1. wurtzite Al0.67Sc0.33N:Ca (6.25% of cation sites) with compensating N vacancies (2.08% of N sites), zero stress, one Al29Sc16Ca3N47 SQS supercell, best unconstrained minimum-energy path found for switching 48 f.u.: r²SCAN+rVV10 volume per cation site at the transition state 22.71 Å^3, c/a ratio at the saddle point 1.249, calculated bandgap energy (at the transition state) 1.22 eV
2. gas-phase dissociative ionization e⁻ + ZrCpCl2 → ZrCpCl⁺ + Cl + 2 e⁻: PBE0-D3(BJ)//ωB97X-D3(BJ) (remark: not checked against measurements) thermodynamic threshold energy at 0 K 11.37 eV
3. V_W–H_ad complex (V = vanadium) in free-standing ML 2H-WSe2: r²SCAN+rVV10 (remark: the same atoms are lower as another defect; a lower bound, as the guest's own compounds aren't counted; not checked against measurements) formation energy in the neutral charge state (W-rich, bcc V and H2 gas as the V and H reservoirs) 0.29 eV, formation energy in the neutral charge state (Se-rich, bcc V and H2 gas as the V and H reservoirs) -1.33 eV
4. α-cristobalite SiO2(101) surface with 2.4 trimethylsiloxy groups/nm² and 2.4 OH/nm², etch step (*O)Si(CH3)3 + COF2(g) → (*O)SiF(CH3)2 + CH3(COF)(g) (COF2 replacing CH3), 1.63 nm² surface cell: r²SCAN+rVV10 bond distance of the new Si–F bond in the final state 1.60 Å
5. 4H-CSi, P at an interstitial site (P_i), 4H structure, charge state +1, defect density 1e20 cm^-3, 300 K, BTE-RTA, electron-phonon scattering not included: PBEsol (partly with r²SCAN force constants) + T-matrix and Boltzmann transport (remark: the same calculation in r2SCAN missed its lab check on dopants that give free carriers; the defect's scattering is probably a little low; from a small supercell, whose images affect the defect strongly) frequency below which phonons contribute 50% of κL 2.3 THz, mean free path below which phonons carry 50% of the heat 1800 nm
6. the fourth transition state in the aqueous cleavage of the Ge-O bond of GeF3-OSiH3 (a cluster model of SiGe's oxide) by OH⁻, 3 further explicit waters, etchant at 1 mol/L, associative path; at this point: Ge-O breaks: B3LYP-D4/C-PCM Ge–O distance to the leaving group 2.903 Å, absolute value of the imaginary frequency 63 cm⁻¹
7. gaseous bis(acetylacetonato)platinum (Pt(acac)2), C atom (bonded to O and 2 C; one of 4 alike), isolated gas-phase molecule: r²SCAN+rVV10 bond length d(C-O) 1.28 Å, d_min(C–C) 1.40 Å, maximum C–C bond length 1.50 Å
8. the gas-phase reaction Al(C2H5)2Cp → Al(C2H5)(CH2)Cp + CH3: r²SCAN-D4//PBE0-D3(BJ) (remark: not checked against measurements) reaction enthalpy at 298 K 312.0 kJ mol⁻¹